| formula | space group | case | theory | remark | result |
|---|---|---|---|---|---|
| a-Si3N4 surface bearing 4.3 NH2 groups and 4.3 NH groups per nm² | - | reaction N-H* + HfCp(NMe2)3 → N-Hf(C5H5)(NMe2)2* + HNMe2 (HfCp(NMe2)3 = (cyclopentadienyl)tris(dimethylamido)hafnium) at a full inhibitor layer of 2,2,6,6-tetramethyl-3,5-heptanedione (enol) (bound by Hthd + NH2* → C11H19O2* + NH3; 1.7 per nm²), less one molecule per cell,, lateral cell area 1.16 nm², under 10 Pa of gas | transition-state theory on HSE06-D3(BJ)//r2SCAN+rVV10 | not checked against measurements; its edge-sharing tetrahedra may be unusually reactive; one patch of a glass that a learned potential made; the reference layer relaxed to a lower form; the slab has a lower form; with estimated vibrations | base-10 logarithm of the per-site net rate in s⁻¹ at 150 °C, assuming no competing reactions -5.1; base-10 logarithm of the per-site net rate in s⁻¹ at 250 °C, assuming no competing reactions -5.1; base-10 logarithm of the per-site net rate in s⁻¹ at 350 °C, assuming no competing reactions -5.0 |
| substitutional oxygen on the selenium sublattice of a suspended 2H-WSe2 monolayer at 2% compressive biaxial strain | - | - | r2SCAN+rVV10 | - | most stable charge state for EF at midgap 0.00 e |
| the aqueous cleavage of the Ge-H bond of Ge(GeH3)2F-H (a cluster model of germanium) by F⁻ | - | 3 further explicit waters, etchant at 1 mol/L, associative path | ωB97M-V/C-PCM//B3LYP-D4 | this method missed its lab check; no saddle was found, so a constrained structure stands in for it; in ωB97M-V/SMD it lies below a neighboring minimum, so is no barrier from that side | Gibbs energy of activation Δ‡G for TS1 measured from the isolated reactants (formation of the Ge-F bond, 25 °C) 38.9 kJ mol⁻¹ |
| amorphous InGaZnO4 of low density (5.53 g/cm³) | - | O atom (bonded to 1 In, 1 Ga and 1 Zn; 3.53 Å from the defect) at interstitial H (charge -1; as H on metal; nearest metals Zn at 1.7 Å, Zn at 1.9 Å, Zn at 2.1 Å, Ga at 2.7 Å and Zn at 2.7 Å) | HSE06 on r2SCAN geometries | such values missed their lab check; a learned potential made the glass; usually not the lowest form at this charge | ¹⁷O quadrupolar coupling constant C_Q 4.63 MHz |
| anatase (TiO2)_8 containing 1 substitutional Si at Ti positions | - | film orientation: (001), biaxial strain: -2%, space group: P-42m, axes: ideal anatase cell with a ≤ b | r2SCAN+rVV10 | this method missed its lab check; its symmetry isn't settled; r2SCAN+rVV10 missed a lab check of how strain shifts anatase's soft mode | frequency of the a-polarised soft phonon 281 cm-1; ω_soft (E ∥ b) 281 cm-1; soft-mode frequency along the c axis 361 cm-1; proportion of the ionic dielectric response along a arising from the soft phonon 0.23; b-axis soft-mode contribution normalized to the b-axis ionic dielectric constant 0.23; ratio of the soft-mode dielectric strength to the ionic permittivity along c 0.67 |
| GaSb | F-43m | slip by 1/2[1-10] on (111), shuffle-set slip, in-plane biaxial strain of −2% (negative = compressive) | r2SCAN | not checked against measurements | unstable stacking energy, atoms relaxed laterally as well as along the fault normal 931 mJ/m²; normalised shear displacement at the peak of the γ-line, relaxed laterally and along the normal 0.5 |
| interfacial N at coincident Ir(111)/TiN(001) | - | one solute atom per 1.02 nm², with TiN strained 3.6% and 0.3% to fit a 16:11 surface-cell match at 4.3° rotation | r2SCAN | this method missed its lab check; an idealized interface, with no sites tried inside the TiN | Rice-Wang ΔW_sep per solute, solute retained on the cleaved TiN surface (< 0 embrittling) 0.03 eV; solute effect on work of separation, ΔW_sep per unit area, solute on the TiN cleavage surface 0.00 J/m^2 |
| the aqueous cleavage of the Si-N bond of Si(CH3)(NH2)2-NHSiH3 (a cluster model of SiCN) by HF2⁻ | - | 3 further explicit waters, etchant at 1 mol/L, associative path | LC-ωPBE-D3(BJ)/SMD//B3LYP-D4 | this method missed its lab check; probably overstates the barrier, as another protonated group would leave first; ωB97M-V's Si-N barriers are far below those from measured etch rates | Gibbs free energy of activation ΔG‡ at 25 °C for the greatest climb from the reactants or any previously reached minimum 74.1 kJ mol⁻¹; log10 of the Eyring rate constant per bond (s⁻¹) at 25 °C and 1 M etchant -0.2 |
| wurtzite AlN | - | Pt-on-Al substitution (PtAl), neutral charge state, spin moment 3 μB, defect density 1×10²⁰ cm⁻³, orientationally averaged | PBEsol (partly with r2SCAN force constants) + T-matrix and Boltzmann transport | the same calculation in r2SCAN missed its lab check; leaves out scattering by the defect's spin or reorientation | κ_lat(200 K) 136 W/m·K; κ_lat(400 K) 93.8 W/m·K; κ_lat(600 K) 69.5 W/m·K |
| formation of [Fe(C2H3O2)(H2O)5]⁺ from [Fe(H2O)6]²⁺ and C2H3O2⁻ with release of H2O in aqueous solution | - | ligand, in any protonation state: acetate | ωB97M-V/SMD//B3LYP-D4 with no outer waters | this method missed its lab check; the method's mean absolute error on like measurements is 8.1 log units | log10 of the complex formation constant at 25 °C 7.1; standard Gibbs free energy of reaction at 25 °C -40.5 kJ mol⁻¹ |
| 5-layer stack of BN in Ab Bc Ab Bc Cb stacking | - | stacking listed bottom to top, anions in uppercase | optB86b-vdW | not checked against measurements | lattice constant a (taken from the isolated layer and kept fixed) 2.510 Å; Eb per interface 25.49 meV/Å^2; potential step ΔV (upper minus lower vacuum) 143.6 mV; perpendicular 2D polarization P⊥ (positive from bottom to top) 1.271 pC/m |
| isolated neutral N–Xe atom pair | - | ΔE = E_pair − ΣE_atom, lowest electronic state identified | scalar-relativistic LDA | not checked against measurements | pair potential V(r) at r = 1.8 Å 1.540 eV; pair potential V(r) at r = 2 Å 1.066 eV; pair potential V(r) at r = 2.2 Å 0.750 eV; pair potential V(r) at r = 2.4 Å 0.275 eV; pair potential V(r) at r = 2.6 Å 0.043 eV; pair potential V(r) at r = 2.8 Å -0.055 eV |
| Al3Ta | I4/mmm | vacant Al site (VAl), Al site, Wyckoff position 4d, Al3Ti-type (D0_22) | LAK + defect scattering theory | not checked against measurements; only the initial slope, as a whole at.% may add far less; may not be converged with the cell's size; spin-orbit coupling would change it | direction-averaged residual resistivity per atomic percent in the dilute limit 49.1 μΩ cm per at.% |
| 4H-SiC (11-20) surface with the remaining sites H-covered | - | reaction C2H5* → H* + C2H4(g) (β-hydride elimination; the group's β H atom goes to the Si atom that bore the alkyl) at two bonded surface atoms (Si-C2H5 and C-H), in-plane supercell area 1.07 nm² | r2SCAN+rVV10 | - | H-Si bond length of the newly formed bond in the product 1.49 Å |
| gaseous In(O2CH)3⁻ | - | doublet, anion of: tris(formato)indium | ωB97X-D3(BJ) | - | Hirshfeld charge on In 0.53 e; Hirshfeld charge on each formato ligand -0.51 e; net Hirshfeld spin population at the In site 0.69; Hirshfeld spin population on each formato ligand 0.10 |
| amorphous In-Ga-Zn-O (In:Ga:Zn = 2:1:2) | - | O atom (neighbours Ga at 1.87 Å (which has 4 O), Ga at 1.97 Å (4 O), Zn at 2.05 Å (6 O), Zn at 2.06 Å (4 O)), quenched structure 3, no defects, broadening of 1 eV, energy axis shifted so the ZnO peak matches experiment | r2SCAN with a full core hole | such values missed their lab check; a learned potential made the glass | rising-edge energy at 0.25 Mb in the O K-edge absorption spectrum 533.27 eV; intensity-weighted mean energy of the O K-edge absorption (528–548 eV) 538.68 eV; O K-edge XAS peak position (1st of 3 peaks) 535.4 eV; E_peak (O K-edge XAS, 2nd of 3 peaks) 538.8 eV; position of the 3rd of 3 oxygen K-edge X-ray absorption peaks 546.1 eV |
| ZrO2 in the polar orthorhombic Pca2_1 structure with Y replacing 6.25% and Ce replacing 3.12% of the cations, charge-balanced by vacancies on 1.56% of the O sites | - | zero stress, one Zr29Y2CeO63 special quasirandom structure (SQS) | HSE06 | - | mean static relative permittivity at constant strain 25.8; long-axis (a) static dielectric constant, strain-clamped 21.5; static relative permittivity εr along the b axis at constant strain 26.9; polar-axis (c) static dielectric constant, strain-clamped 28.9 |
| the reaction cyclo[C(CH(CH3)2)CHCHC(CH3)(O)CHCH]* + O* → cyclo[C(CH(CH3)2)CHCC(CH3)(O)CHCH]* + OH* on Ru(10-15) | - | - | harmonic transition-state theory on r2SCAN+rVV10//rev-vdW-DF2 | the same calculation in rev-vdW-DF2 missed its lab check on barriers; a much lower path may exist | log10(kf/s⁻¹) at 200 °C, per site at unit coverages -4.8; log10(kf/s⁻¹) at 300 °C, per site at unit coverages -1.8; log10(kf/s⁻¹) at 400 °C, per site at unit coverages 0.4; 300 °C reverse rate constant per site at unit coverages, log10(k/s⁻¹) -0.3 |
| atomic N adsorbed on α-quartz SiO2(0001) with 9.7 geminal silanols per nm² | - | coverage 0.70 per nm², reacted: NOH (with OH from the surface, on Si) | HSE06-D3//r2SCAN+rVV10 | the same calculation in r2SCAN+rVV10 missed its lab check; other products may be lower | ΔE_ads, reactive, from the gas phase (exothermic < 0) -1.01 eV |
| the reaction Al(EtCp)I* → Al(EtCp)* + I* on Al/Ni-terminated NiAl(110) | - | - | harmonic transition-state theory on rev-vdW-DF2 | this method missed its lab check on barriers; no saddle was found on the path | 300 °C reverse rate constant per site at unit coverages, log10(k/s⁻¹) 8.7 |
| wurtzite AlN with Mg on 16.7% of the cation sites and Ta on 8.33% of the cation sites | - | (0001) film at +1% biaxial strain, one quasi-random Al36Mg8Ta4N48 cell, uniform polarization reversal through the layered hexagonal structure | LDA | the same calculation in r2SCAN+rVV10 missed its lab check; real films switch at far lower fields | intrinsic Ec from the steepest slope of the path (forward) 22.2 MV/cm; intrinsic switching field from the maximum slope of the energy path, backward 20.6 MV/cm |
| gas-phase dissociative ionization e⁻ + CH2tBu → CH3C(CH)(CH3)2⁺ (rearranged) + H + 2 e⁻ | - | parent molecule: neopentyl radical | ωB97M-V//ωB97X-D3(BJ) | not checked against measurements | thermodynamic threshold (T = 0 K) 9.65 eV |
| gas-phase dissociation GeMe(NH2)2⁻ → Ge(NH2)2 + CH3⁻ | - | - | ωB97M-V//ωB97X-D3(BJ) | not checked against measurements | energy of dissociation at 0 K 2.32 eV |
| pseudomorphic Nb overlayer on Ir(110) | - | 2-layer film | r2SCAN+rVV10 | - | electron work function 3.82 eV; d_min(first layer–Ir_sub) 2.74 Å; Bader charge q per atom, first atomic layer 0.76 e; surface-layer spin moment per atom, magnitude, from Hirshfeld analysis 0.27 μ_B; d-band center of the topmost atomic layer (EF = 0) 0.79 eV |